First-principles data

formula, symmetry, system, functional, remark, defect formation energy [eV]
RhPtPdSn, Pmmm, "neutral Pd-on-Pt antisite, 32-atom cell, from the pure elements", MACE-MPA-0 (machine-learned potential), -, 0.0
PbCdBr2I2, "C2/m, #12", "neutral lead vacancy (V(Pb)), 36-atom cell, chemical potentials of the pure elements", vdW-DF2, doubtful: it includes the strain energy of another functional's geometry, 3.9
La8As5S3, "R-3m, #166", "neutral interstitial lanthanum (La(i)), 32-atom cell, chemical potentials of the pure elements", DFT-r2SCAN, doubtful, 4.0
TiCu2Al, P4mm, "neutral Ti vacancy (site 1 of 3), 48-atom cell, from the pure elements", r²SCAN+D3(BJ), -, 2.0
Ta2SiGe, "Pmm2, #25", "neutral silicon vacancy (V(Si)), 32-atom cell, chemical potentials of the pure elements", DFT-PBEsol, -, 2.7
CaNbPd6, "P4/mmm, #123", "neutral palladium vacancy (V(Pd)) (next to 2 Ca, 2 Nb and 8 Pd), 32-atom cell, chemical potentials of the pure elements", DFT-PBEsol, -, 2.0
In6P2As3Sb, "P-4m2, #115", "neutral antisite indium on the arsenic sublattice (In(As)) (site 2 of 2), 24-atom cell, chemical potentials of the pure elements", DFT-r2SCAN, -, 2.4
FeNi6Ga, "P4/mmm, #123", "neutral antisite iron on the nickel sublattice (Fe(Ni)) (next to 2 Fe, 2 Ga and 8 Ni), 32-atom cell, chemical potentials of the pure elements", DFT-PBEsol, -, 0.3
La6IrCoPt2, "R3, #146", "neutral interstitial platinum (Pt(i)), 30-atom cell, chemical potentials of the pure elements", DFT-PBEsol, -, -1.7
LaScNi10, "Pmmm, #47", "neutral interstitial carbon atom (C(i)), 24-atom cell, chemical potentials of the pure elements", r²SCAN+rVV10, doubtful: it includes the strain energy of another functional's geometry, 1.2
Cd2HgTe3, "C2, #5", "neutral interstitial cadmium (Cd(i)), 24-atom cell, chemical potentials of the pure elements", DFT-r2SCAN, -, 0.9
RuPtNi2Al2, "P4mm, #99", "neutral antisite aluminum on the nickel sublattice (Al(Ni)) (13-fold site), 24-atom cell, chemical potentials of the pure elements", DFT-PBEsol, -, -0.4
Ga3AlP2Sb2, Pm, "neutral Ga vacancy (site 1 of 3), 32-atom cell, from the pure elements", DFT-HSE06, doubtful: it includes the strain energy of another functional's geometry, 2.7
Ga7As2Sb5, "I-4m2, #119", "neutral antimony vacancy (V(Sb)) (site 2 of 3), 28-atom cell, chemical potentials of the pure elements", SG4, doubtful: it includes the strain energy of another functional's geometry, 2.7
NaAuSe2, "P21/c, #14", "neutral interstitial helium atom (He(i)), 32-atom cell, chemical potentials of the pure elements", DFT-PBEsol, -, 0.7
Mg3Ir2RhSn3, P-62m, "neutral Ir vacancy, 27-atom cell, from the pure elements", DFT-HSE06, doubtful: it includes the strain energy of another functional's geometry, 1.6
Cd7ZnS5Se3, "P3m1, #156", "neutral interstitial cadmium (Cd(i)), 48-atom cell, chemical potentials of the pure elements", mBEEF, doubtful: it includes the strain energy of another functional's geometry, 2.4
Sc9ZrAl2, "P4/mmm, #123", "neutral antisite aluminum on the scandium sublattice (Al(Sc)) (site 3 of 4), 24-atom cell, chemical potentials of the pure elements", PET-OMat-S (machine-learned potential), -, -0.6
SrMgPt2Si2, "P-3m1, #164", "neutral interstitial magnesium (Mg(i)), 54-atom cell, chemical potentials of the pure elements", DFT-r2SCAN, -, 2.2
ZrCl, -, "neutral chlorine vacancy (V(Cl)) in a sheet, 36-atom supercell, Zr-rich conditions", r²SCAN+SOC, doubtful: it includes the strain energy of another functional's geometry, 0.9
Ta8Ir, I4/mmm, "neutral Ta vacancy (14-fold site), 27-atom cell, Ta-rich", PET-MAD-S 1.6 (machine-learned potential), -, 2.6
IrIn3, "Cmcm, #63", "neutral indium vacancy (V(In)) (12-fold site), 24-atom supercell, In-rich conditions", TM, doubtful: it includes the strain energy of another functional's geometry, 1.7
In4As3Sb, "P1, #1", "neutral antisite arsenic on the antimony sublattice (As(Sb)), 32-atom cell, chemical potentials of the pure elements", MACE-MPA-0 (machine-learned potential), -, -0.3
NaSr2Ta3O9, "P-3m1, #164", "neutral antisite strontium on the tantalum sublattice (Sr(Ta)) (site 1 of 2), 45-atom cell, chemical potentials of the pure elements", DFT (LDA), doubtful: it includes the strain energy of another functional's geometry, 0.5
Ca3MgAg2, "P4/mmm, #123", "neutral magnesium vacancy (V(Mg)), 24-atom cell, chemical potentials of the pure elements", DFT-r2SCAN, -, 0.8
Cs4H3Br, "Pmmm, #47", "neutral cesium vacancy (V(Cs)) (site 1 of 3), 32-atom cell, chemical potentials of the pure elements", MACE-MPA-0 (machine-learned potential), -, 0.7
ScIr2NiB, "P4/mmm, #123", "neutral boron vacancy (V(B)), 30-atom cell, chemical potentials of the pure elements", DFT-r2SCAN, -, 0.5
MgNiSi, "P4/nmm, #129", "neutral antisite nickel on the magnesium sublattice (Ni(Mg)), 48-atom cell, chemical potentials of the pure elements", DFT (LDA), doubtful: it includes the strain energy of another functional's geometry, 1.1
Pt9Sn2Bi, "P4/mmm, #123", "neutral antisite bismuth on the platinum sublattice (Bi(Pt)) (site 4 of 4), 24-atom cell, chemical potentials of the pure elements", OFR2, doubtful: it includes the strain energy of another functional's geometry, 1.7
L21 HfCo2Al, -, "neutral antisite cobalt on the aluminum sublattice (Co(Al)), 32-atom cell, chemical potentials of the pure elements", MACE-MPA-0 (machine-learned potential), -, 2.1
SiGe, "Imm2, #44", "neutral silicon vacancy (V(Si)) (site 5 of 5), 32-atom supercell, Ge-rich conditions", DFT-PBEsol, -, 2.7
SnGe4Si, "Cm, #8", "neutral antisite germanium on the tin sublattice (Ge(Sn)) (next to 2 Ge and 2 Si), 36-atom cell, chemical potentials of the pure elements", PET-OMAD-S (machine-learned potential), -, -0.1